DFT (PBEsol) predicts that vacancy-mediated cobalt diffusion on the niobium sublattice in niobium [Im-3m] (path: the lowest for long-range travel) (remark: this method makes the host too soft in shear; an unconfirmed saddle; this method missed its lab check) has a minimum ∂E_m/∂ε_biax over orientations, (110) plane, tensile strain positive of -37 meV/%, a maximum ∂E_m/∂ε_biax over orientations, (110) plane, tensile strain positive of 10 meV/% and a strain derivative of the migration barrier for uniaxial stress along [100] (tensile strain positive) of -9 meV/%.
transition-state theory on r2SCAN+rVV10 predicts that the reaction BuCN → C5H8N* + H* (by C-H scission; BuCN = pentanenitrile) on bare (0001) face of ruthenium (1.01 nm² slab cell, gas phase at 10 Pa) (remark: this method missed its lab check on sticking probabilities; assumes that the H is carried off) has a log10(r_net / s⁻¹) per site at 150 °C, competing reactions neglected of 4.4, a log10(r_net / s⁻¹) per site at 250 °C, competing reactions neglected of 4.4, a log10(r_net / s⁻¹) per site at 350 °C, competing reactions neglected of 4.4 and a log10(r_net / s⁻¹) per site at 450 °C, competing reactions neglected of 4.3.
HSE06 on r2SCAN+rVV10 geometries gives monoclinic (P21/c) ZrO2 with Ge on 6.25% of the cation sites (stress-free, one quasi-random Zr30Ge2O64 cell) (remark: not checked against measurements) a shift of the highest occupied level from its position in the polar Pca2_1 phase, using anion alignment of 0.02 eV and a conduction band minimum relative to that of the polar Pca21 phase (aligned at the anions) of -0.26 eV.
LAK on r2SCAN geometries predicts that an O atom (bonded to 4 In; 3.25 Å from the defect) at an O vacancy holding one H (charge +1; as H on metal; the missing O was bonded to 3 In; nearest metals In at 2.3 Å, In at 2.7 Å, In at 2.8 Å, In at 2.8 Å and In at 3.6 Å) in am-In2O3 (remark: such values missed their lab check; a learned potential made the glass) has a ¹⁷O quadrupole coupling constant (C_Q) of 4.04 MHz.
DFT (PBEsol) predicts that the band of the Ge-H stretch of GeH bonded to two Ge (one mode per cell) at the reacting site after the step GeH3* → GeH* + H2(g) (at the two atoms of one dimer (Ge-GeH3 and Ge-H)) on Ge(001)-2×1 with all other surface sites capped by H (supercell cross-section 2.6 nm²) (remark: the product may have lower forms) has an average interatomic distance in the bonds that stretch of 1.622 Å.
r2SCAN+rVV10 gives the reaction O-[C3H9Si]* + HfCl4 → O-HfCl3* + [C3H9Si]Cl at a full inhibitor layer of (dimethylamino)trimethylsilane (bound by SiMe3(NMe2) + H* → SiC3H9* + C2H7N; 0.7 per nm²) on methylated amorphous SiO2 (a model of SiOCH), with 2.8 Si-CH3 and 1.4 OH per nm² (1.45 nm² cell) (remark: not checked against measurements; one patch of a glass that a learned potential made; the slab may have a lower form) an apparent activation energy relative to the separated reactants of 0.90 eV, an activation barrier from the adsorbed state of 1.35 eV, a reaction energy to the adsorbed products, relative to the separated reactants of -0.51 eV and an overall reaction energy, separated reactants to separated products of 0.01 eV.
DFT (PBEsol) gives the wurtzite polymorph of Al0.67Sc0.33N with 2.08 vacancies per 100 cation sites charge-balanced by 2.08 vacancies per 100 N sites (unstressed, one Al31Sc16N47 SQS, uniform polarity inversion across the flat-layer hexagonal state) a ½ΔP on switching, c-axis component of 94.5 μC/cm2.
harmonic transition-state theory on rev-vdW-DF2 predicts that CHOH(a) → HCO(a) + H(a) on the Ni(111) facet (remark: this method missed its lab check on barriers) has a log10 k_f(200 °C) in s⁻¹ of 7.2, a log10 k_f(300 °C) in s⁻¹ of 8.3, a log10 k_f(400 °C) in s⁻¹ of 9.1 and a log10 of the reverse rate constant in s⁻¹ at 300 °C, per site at unit coverages of 3.6.